With rev-vdW-DF2, we obtain for a 4-atom In cluster on the bare GaAs(110) surface (lowest form found, unreacted with the surface) (remark: the same calculation in r2SCAN+rVV10 missed its lab check; the flat form isn't level) a binding energy per atom relative to isolated adatoms (positive = bound) of 0.27 eV, a dissociation energy for loss of one atom as an isolated adatom of 0.50 eV, an E<sub>b</sub>/n relative to isolated gas-phase atoms (positive = bound) of 2.18 eV and a fragmentation energy, N → 2 + 2 atoms, both fragments adsorbed of 0.47 eV.
Calculations on Bi_3/CoSi<sub>2</sub>(111) (bare, Si-Co-Si-terminated) (lowest form found, unreacted with the surface) with r2SCAN+rVV10 (remark: this method missed its lab check; a larger cell may hold a lower, longer shape) yield a binding energy per atom relative to isolated adatoms (positive = bound) of -0.24 eV, a dissociation energy for loss of one atom as an isolated adatom of -0.03 eV and an E<sub>b</sub>/n relative to isolated gas-phase atoms (positive = bound) of 3.56 eV.
Calculations on Sb ad-cluster of 2 atoms on Ir(111) (lowest form found, unreacted with the surface) with r2SCAN+rVV10 (remark: this method missed its lab check) yield a binding energy per atom relative to isolated adatoms (positive = bound) of -0.04 eV, a dissociation energy for loss of one atom as an isolated adatom of -0.08 eV and an E<sub>b</sub>/n relative to isolated gas-phase atoms (positive = bound) of 4.77 eV.
Calculations on a 3-atom Re cluster on θ-TaN(0001), with a full layer of NH in the places of the next N (lowest form found, unreacted with the surface) with r2SCAN+rVV10 (remark: this method missed its lab check; a much lower form may have been missed; rests on an intact structure that is metastable against reacting with the surface; the program warned about an electronic state; the slab's magnetism may be an artefact; an idealized termination) yield a binding energy per atom relative to isolated adatoms (positive = bound) of 1.32 eV, a dissociation energy for loss of one atom as an isolated adatom of 2.71 eV, a formation energy per atom relative to the bulk metal of 3.38 eV and an E<sub>b</sub>/n relative to isolated gas-phase atoms (positive = bound) of 4.58 eV.
With r2SCAN+rVV10, we obtain for Fe4 cluster on defective freestanding 1L-MoS<sub>2</sub>, with 1 of every 16 top-face S atoms missing (lowest form found, unreacted with the surface) (remark: this method missed its lab check; each separated part has a vacancy of its own; rests on an intact structure that is metastable against reacting with the surface) a binding energy per atom relative to isolated adatoms (positive = bound) of -0.37 eV, a dissociation energy for loss of one atom as an isolated adatom of -0.21 eV and a fragmentation energy, N → 2 + 2 atoms, both fragments adsorbed of 0.71 eV.
With RPBE, we obtain for Zn ad-cluster of 4 atoms on Ta(110) (lowest form found, unreacted with the surface) (remark: the same calculation in r2SCAN+rVV10 missed its lab check) a binding energy per atom relative to isolated adatoms (positive = bound) of 0.02 eV, a dissociation energy for loss of one atom as an isolated adatom of 0.06 eV, a formation energy per atom relative to the bulk metal of -0.46 eV, an E<sub>b</sub>/n relative to isolated gas-phase atoms (positive = bound) of 1.20 eV and a fragmentation energy, N → 2 + 2 atoms, both fragments adsorbed of 0.13 eV.
Calculations on a 3-atom Zn cluster on the bare TaC(100) surface (lowest form found, unreacted with the surface) with PBEsol (remark: the same calculation in r2SCAN+rVV10 missed its lab check) yield a binding energy per atom relative to isolated adatoms (positive = bound) of 0.46 eV, a dissociation energy for loss of one atom as an isolated adatom of 0.78 eV, a formation energy per atom relative to the bulk metal of 0.46 eV and an E<sub>b</sub>/n relative to isolated gas-phase atoms (positive = bound) of 1.12 eV.
With PBEsol, we obtain for a 4-atom Mg cluster on Ru(0001) (lowest form found, unreacted with the surface) (remark: the same calculation in r2SCAN+rVV10 missed its lab check) a binding energy per atom relative to isolated adatoms (positive = bound) of -0.12 eV, a formation energy per atom relative to the bulk metal of -0.76 eV, an E<sub>b</sub>/n relative to isolated gas-phase atoms (positive = bound) of 2.48 eV and a fragmentation energy, N → 2 + 2 atoms, both fragments adsorbed of -0.25 eV.
With rev-vdW-DF2, we obtain for Ti_2/SiO<sub>2</sub>(101) (α-cristobalite, 2.4 OSiMe3 nm⁻², 2.4 OH nm⁻²) (lowest form found, unreacted with the surface) (remark: the same calculation in r2SCAN+rVV10 missed its lab check; may include a change of the surface itself; an atom lies within the surface; rests on an intact structure that is metastable against reacting with the surface; the flat form may be barely stable, or a saddle) a binding energy per atom relative to isolated adatoms (positive = bound) of 1.64 eV, a dissociation energy for loss of one atom as an isolated adatom of 3.28 eV, a formation energy per atom relative to the bulk metal of 2.88 eV and an E<sub>b</sub>/n relative to isolated gas-phase atoms (positive = bound) of 2.50 eV.
With r2SCAN+rVV10, we obtain for a 6-atom palladium cluster on the bare (0001) face of β-Si<sub>3</sub>N<sub>4</sub> (lowest form found, unreacted with the surface) (remark: this method missed its lab check; a larger cell may hold a lower, longer shape; the surface is metastable, as it has a lower form; the flat form isn't level) a binding energy per atom relative to isolated adatoms (positive = bound) of -0.06 eV, a dissociation energy for loss of one atom as an isolated adatom of -0.01 eV, an E<sub>b</sub>/n relative to isolated gas-phase atoms (positive = bound) of 4.28 eV, a fragmentation energy, N → 4 + 2 atoms, both fragments adsorbed of -0.32 eV and a fragmentation energy, N → 3 + 3 atoms, both fragments adsorbed of -0.84 eV.
With HSE06+D3(BJ)//r2SCAN+rVV10, we obtain for Zn4 adsorbed on clean wurtzite ZnO(10-10) (lowest form found, unreacted with the surface) (remark: the same calculation in r2SCAN+rVV10 missed its lab check) a binding energy per atom relative to isolated adatoms (positive = bound) of 0.01 eV, an E<sub>b</sub>/n relative to isolated gas-phase atoms (positive = bound) of 0.94 eV and a fragmentation energy, N → 2 + 2 atoms, both fragments adsorbed of 0.29 eV.
With RPBE, we obtain for Re ad-cluster of 2 atoms on Mo(110) (lowest form found, unreacted with the surface) (remark: the same calculation in r2SCAN+rVV10 missed its lab check) a binding energy per atom relative to isolated adatoms (positive = bound) of 0.03 eV, a dissociation energy for loss of one atom as an isolated adatom of 0.05 eV, a formation energy per atom relative to the bulk metal of 1.15 eV and an E<sub>b</sub>/n relative to isolated gas-phase atoms (positive = bound) of 5.89 eV.
Calculations on a supported 6-atom Rh cluster on hydroxylated m-HfO<sub>2</sub>(-111) bearing 2.3 terminal and 2.3 bridging OH groups per square nanometre (lowest form found, unreacted with the surface) with r2SCAN+rVV10 (remark: this method missed its lab check; may include a change of the surface itself) yield a binding energy per atom relative to isolated adatoms (positive = bound) of 0.88 eV and a dissociation energy for loss of one atom as an isolated adatom of 1.45 eV.
Calculations on a 5-atom Ni cluster on the bare TiC(100) surface (lowest form found, unreacted with the surface) with RPBE (remark: the same calculation in r2SCAN+rVV10 missed its lab check) yield a binding energy per atom relative to isolated adatoms (positive = bound) of 0.67 eV, a dissociation energy for loss of one atom as an isolated adatom of 0.96 eV, a formation energy per atom relative to the bulk metal of 0.63 eV, an E<sub>b</sub>/n relative to isolated gas-phase atoms (positive = bound) of 3.50 eV and a fragmentation energy, N → 3 + 2 atoms, both fragments adsorbed of 1.50 eV.
With r2SCAN+rVV10, we obtain for a 5-atom Mg cluster on bare ZrN(100) (lowest form found, unreacted with the surface) (remark: this method missed its lab check; a larger cell may hold a lower, longer shape) a binding energy per atom relative to isolated adatoms (positive = bound) of 0.46 eV, a formation energy per atom relative to the bulk metal of 0.07 eV, an E<sub>b</sub>/n relative to isolated gas-phase atoms (positive = bound) of 1.75 eV and a fragmentation energy, N → 3 + 2 atoms, both fragments adsorbed of 0.94 eV.
Calculations on Ti_6 supported on bare W<sub>2</sub>N(001) with the tetragonal β-Mo<sub>2</sub>N structure (lowest form found, unreacted with the surface) with r2SCAN+rVV10 (remark: this method missed its lab check; the intact adatom is only metastable; a larger cell may hold a lower, longer shape; rests on an intact structure that is metastable against reacting with the surface; the slab's magnetism may be an artefact; the surface is metastable, as it has a lower form) yield a binding energy per atom relative to isolated adatoms (positive = bound) of 0.48 eV and a dissociation energy for loss of one atom as an isolated adatom of 0.78 eV.
With r2SCAN+rVV10, we obtain for a 2-atom Nb cluster on Pt(111) (lowest form found, unreacted with the surface) (remark: this method missed its lab check; the program warned about an electronic state) a binding energy per atom relative to isolated adatoms (positive = bound) of -0.47 eV, a dissociation energy for loss of one atom as an isolated adatom of -0.94 eV, a formation energy per atom relative to the bulk metal of 0.23 eV and an E<sub>b</sub>/n relative to isolated gas-phase atoms (positive = bound) of 6.54 eV.
Calculations on a 6-atom Al cluster on the bare RuAl(110) surface (lowest form found, unreacted with the surface) with PBEsol (remark: the same calculation in r2SCAN+rVV10 missed its lab check; a larger cell may hold a lower, longer shape) yield a binding energy per atom relative to isolated adatoms (positive = bound) of -0.01 eV, a dissociation energy for loss of one atom as an isolated adatom of 0.09 eV, a formation energy per atom relative to the bulk metal of -0.76 eV, an E<sub>b</sub>/n relative to isolated gas-phase atoms (positive = bound) of 4.57 eV, a fragmentation energy, N → 4 + 2 atoms, both fragments adsorbed of 0.17 eV and a fragmentation energy, N → 3 + 3 atoms, both fragments adsorbed of -0.13 eV.
Calculations on Sb_2 supported on hydroxylated α-Al<sub>2</sub>O<sub>3</sub> (0001) with 15.3 bridging OH/nm² (lowest form found, unreacted with the surface) with PBEsol (remark: the same calculation in r2SCAN+rVV10 missed its lab check; the flat form isn't level) yield a binding energy per atom relative to isolated adatoms (positive = bound) of 1.37 eV, a dissociation energy for loss of one atom as an isolated adatom of 2.73 eV and an E<sub>b</sub>/n relative to isolated gas-phase atoms (positive = bound) of 1.96 eV.
Calculations on Mg ad-cluster of 2 atoms on Al(111) (lowest form found, unreacted with the surface) with RPBE (remark: the same calculation in r2SCAN+rVV10 missed its lab check) yield a binding energy per atom relative to isolated adatoms (positive = bound) of 0.14 eV, a dissociation energy for loss of one atom as an isolated adatom of 0.28 eV, a formation energy per atom relative to the bulk metal of 0.39 eV and an E<sub>b</sub>/n relative to isolated gas-phase atoms (positive = bound) of 0.95 eV.
With rev-vdW-DF2, we obtain for the Sb_5 cluster on a 1T-PtSe<sub>2</sub> monolayer (lowest form found, unreacted with the surface) (remark: the same calculation in r2SCAN+rVV10 missed its lab check; the intact adatom is only metastable) a binding energy per atom relative to isolated adatoms (positive = bound) of 1.67 eV and a dissociation energy for loss of one atom as an isolated adatom of 1.36 eV.
Calculations on 2-atom Pt cluster on the clean buckled-dimer Ge(100)-p(2×2) surface (lowest form found, including any reaction with the surface) with PBEsol (remark: the same calculation in r2SCAN+rVV10 missed its lab check; may include a change of the surface itself; an atom lies within the surface; it reacts with the surface, and a lower structure may well be missing) yield a binding energy per atom relative to isolated adatoms (positive = bound) of 0.16 eV and a formation energy per atom relative to the bulk metal of -0.01 eV.
Calculations on Zn5 cluster adsorbed on monolayer WS<sub>2</sub> (lowest form found, unreacted with the surface) with rev-vdW-DF2 (remark: the same calculation in r2SCAN+rVV10 missed its lab check; a larger cell may hold a lower, longer shape) yield a binding energy per atom relative to isolated adatoms (positive = bound) of 0.15 eV, a dissociation energy for loss of one atom as an isolated adatom of 0.17 eV, a formation energy per atom relative to the bulk metal of 0.80 eV, an E<sub>b</sub>/n relative to isolated gas-phase atoms (positive = bound) of 0.30 eV and a fragmentation energy, N → 3 + 2 atoms, both fragments adsorbed of 0.33 eV.
With RPBE, we obtain for Ta_3/F-TiN(111) (full F layer on the next N sites) (lowest form found, including any reaction with the surface) (remark: the same calculation in r2SCAN+rVV10 missed its lab check; it reacts with the surface, and a lower structure may well be missing; an idealized termination) a binding energy per atom relative to isolated adatoms (positive = bound) of 1.04 eV, a formation energy per atom relative to the bulk metal of 2.04 eV and an E<sub>b</sub>/n relative to isolated gas-phase atoms (positive = bound) of 5.44 eV.
With HSE06+D3(BJ)//r2SCAN+rVV10, we obtain for a 4-atom Nb cluster on bare MgO(100) (lowest form found, unreacted with the surface) (remark: the same calculation in r2SCAN+rVV10 missed its lab check) a binding energy per atom relative to isolated adatoms (positive = bound) of 2.38 eV, an E<sub>b</sub>/n relative to isolated gas-phase atoms (positive = bound) of 4.20 eV and a fragmentation energy, N → 2 + 2 atoms, both fragments adsorbed of 3.47 eV.
Calculations on Re_2 on clean C54 TiSi<sub>2</sub>(001) (lowest form found, unreacted with the surface) with RPBE (remark: the same calculation in r2SCAN+rVV10 missed its lab check; rests on an intact structure that is metastable against reacting with the surface; the thin slab distorts; the surface is metastable, as it has a lower form) yield a binding energy per atom relative to isolated adatoms (positive = bound) of 0.33 eV, a dissociation energy for loss of one atom as an isolated adatom of 0.67 eV, a formation energy per atom relative to the bulk metal of 1.72 eV and an E<sub>b</sub>/n relative to isolated gas-phase atoms (positive = bound) of 5.32 eV.
With r2SCAN+rVV10, we obtain for Cu_2 adsorbed on bare NiSi(010) in the Pnma setting with b as the shortest cell edge (lowest form found, including any reaction with the surface) (remark: this method missed its lab check; may include a change of the surface itself; it reacts with the surface, and a lower structure may well be missing; the thin slab distorts; the surface is metastable, as it has a lower form) a binding energy per atom relative to isolated adatoms (positive = bound) of -0.18 eV.
Calculations on a 2-atom Sb cluster on the bare RuO<sub>2</sub>(110) surface (lowest form found, unreacted with the surface) with r2SCAN+rVV10 (remark: this method missed its lab check; the slab's magnetism may be an artefact; a cluster changed between flat and heaped in this method) yield a binding energy per atom relative to isolated adatoms (positive = bound) of 0.36 eV, a dissociation energy for loss of one atom as an isolated adatom of 0.73 eV and an E<sub>b</sub>/n relative to isolated gas-phase atoms (positive = bound) of 3.26 eV.
With RPBE, we obtain for In_2 supported on the 0.5 ML (2×1) phase of O chemisorbed in the threefold hollows of W(110) (lowest form found, unreacted with the surface) (remark: the same calculation in r2SCAN+rVV10 missed its lab check) a binding energy per atom relative to isolated adatoms (positive = bound) of 0.01 eV, a dissociation energy for loss of one atom as an isolated adatom of 0.01 eV and an E<sub>b</sub>/n relative to isolated gas-phase atoms (positive = bound) of 2.08 eV.
With HSE06+D3(BJ)//r2SCAN+rVV10, we obtain for a 4-atom Re cluster on bare AlN(10-10) (lowest form found, unreacted with the surface) (remark: the same calculation in r2SCAN+rVV10 missed its lab check) a binding energy per atom relative to isolated adatoms (positive = bound) of 2.03 eV, an E<sub>b</sub>/n relative to isolated gas-phase atoms (positive = bound) of 4.62 eV and a fragmentation energy, N → 2 + 2 atoms, both fragments adsorbed of 1.89 eV.